Relaxed structures from a DFT study of the reaction TaBr5* → TaBr4* + Br* on Si-terminated TaSi2(10-12) precovered with 13.8 H per nm²

They can include metastable forms and reference structures, such as a clean host or a free molecule. Learned potentials proposed many of the starting structures, and made any amorphous part.

A slab (H21Si60Ta27), relaxed in rev-vdW-DF2 with the first 45 atoms held:
108
Lattice="14.3049 0 0 -4.6427 10.6756 0 0 0 27.5" pbc="T T F"
Si 10.787 1.638 6
Si 6.519 2.264 6.038
Si -0.298 5.197 6
Si 9.74 5.822 6.038
Si 2.923 8.755 6
Si -1.344 9.381 6.038
Si 13.721 0.529 6.488
Si 2.636 4.087 6.488
Si 5.857 7.646 6.488
Ta 8.317 0.564 6.88
Si 4.068 1.101 6.86
Ta 11.538 4.123 6.88
Si 7.289 4.66 6.86
Ta 0.454 7.681 6.88
Si 10.509 8.218 6.86
Ta 0.257 3.004 7.31
Ta 3.478 6.563 7.31
Ta 6.698 10.121 7.31
Ta 1.67 0.107 7.74
Ta 4.891 3.665 7.74
Ta 8.112 7.224 7.74
Si 9.069 3.049 7.759
Si -2.015 6.607 7.759
Si 1.205 10.166 7.759
Si 12.182 1.921 8.132
Si 1.098 5.48 8.132
Si 4.319 9.038 8.132
Si 6.761 2.045 8.581
Si 2.493 2.671 8.62
Si 9.981 5.604 8.581
Si 5.714 6.229 8.62
Si -1.103 9.162 8.581
Si 8.935 9.788 8.62
Si 9.695 0.936 9.069
Si -1.389 4.494 9.069
Si 1.831 8.053 9.069
Si 0.042 1.508 9.442
Si 3.263 5.067 9.442
Si 6.483 8.625 9.442
Ta 4.291 0.971 9.461
Ta 7.512 4.53 9.461
Ta 10.733 8.088 9.461
Ta 10.536 3.411 9.891
Ta -0.548 6.97 9.891
Ta 2.672 10.528 9.891
Ta 11.947 0.503 10.297
Si 5.047 3.481 10.324
Ta 0.875 4.065 10.309
Si 8.252 6.993 10.33
Ta 4.087 7.638 10.296
Si -2.818 10.61 10.316
Si 8.186 2.288 10.703
Si 11.402 5.833 10.665
Si 0.316 9.415 10.679
Si 12.775 3.058 11.149
Si 4.931 10.162 11.15
Si 1.703 6.641 11.184
Si 9.204 9.608 11.223
Si 5.926 6.044 11.307
Si 2.725 2.492 11.462
Si 8.951 4.887 11.62
Si 5.669 1.343 11.687
Si -2.233 8.466 11.673
Ta 0.259 1.418 12.044
Ta 3.495 5.007 12.046
Ta 6.795 8.518 12.017
Si 10.348 1.903 12.077
Si -0.707 5.423 12.093
Si 2.555 8.971 12.101
Ta 3.387 0.141 12.438
Ta 6.624 3.749 12.379
Ta 9.703 7.335 12.506
Ta 11.199 4.398 12.835
Ta 0.048 7.938 12.834
Si 12.075 0.392 12.923
Ta 7.945 0.85 12.869
Si 0.98 3.852 12.936
Si 4.371 7.488 12.934
H 8.272 8.4 13.318
Si 4.339 3.002 13.446
Si 7.277 6.134 13.424
Si -3.689 10.01 13.395
Si -2.285 6.73 13.489
Si 1.008 10.263 13.496
H 0.697 1.062 13.778
Si 12.931 2.671 13.8
H 3.821 4.639 13.812
Si 1.742 5.988 13.782
Si 5.114 9.792 13.766
H 8.867 6.338 13.929
H 4.28 0.6 14.036
H -2.146 10.288 14.022
Si 8.476 3.238 14.098
H 5.914 3.528 14.09
H 10.665 7.546 14.159
H 10.005 3.79 14.257
H 1.147 7.553 14.281
H 6.699 0.415 14.438
H 8.86 1.596 14.365
H 11.827 5.337 14.438
H -1.21 7.551 14.413
H 3.893 2.671 14.834
H 6.728 6.491 14.778
H -4.181 9.761 14.788
H -1.035 2.398 15.247
H 2.016 5.783 15.245
H 5.472 9.539 15.212
H 8.273 3.489 15.568
